C on O's site next to Ti on In's site in bixbyite In2O3 (Ia-3) (charge +2, spin 1/2, on the In site with 6 O at a mean 2.19 Å, about C1 symmetry, nucleus: In with 5 O at 2.12 to 2.16 Å, 3.46 Å from the atom with the most spin) was studied in HSE06 hybrid DFT (remark: the isotropic part lacks core polarization), where its isotropic hyperfine coupling constant a_iso for ¹¹⁵In equals 40.1 MHz and its axial component of the ¹¹⁵In hyperfine tensor, (A∥ − a_iso)/2 equals 3.03 MHz.